LaLuNb₂O₈ (Cm, #8)
functional: vdW-DF-cx
calculated electronic band gap: 2.86 eV

In₄AlPAs₄ (Imm2, #44)
functional: LDA
ΔHf: -0.26 eV per atom